RbAgO₂ (No. 63) was studied in DFT (LDA) (remark: doubtful: it includes the strain energy of another functional's geometry), where its formation energy from the elements equals -0.81 eV atom⁻¹.

Ga₄Al₂N₃AsP₂ (No. 146) was studied in PET-OMat-S (machine-learned potential), where its formation energy from the elements equals -0.36 eV atom⁻¹.

LiAuH2 (R-3m) was studied in DFT (PBEsol), where its formation energy from the elements equals -0.27 eV atom⁻¹.

Within DFT (LDA), Bi₅Se₈ (No. 216) is found to have a formation energy from the elements of -0.17 eV atom⁻¹.